First-principles data

Task: estimate the DFT (PBEsol) result for NbSiSb (space group P4/nmm) (remark: without LO-TO splitting).
Answer: ω_max(Γ) 377 cm^-1